DFT results

When YScTa2Ga4As4 (C222) is calculated with DFT-PBEsol, the mean bond length at the Y site for 10-fold coordination is 2.899 angstrom.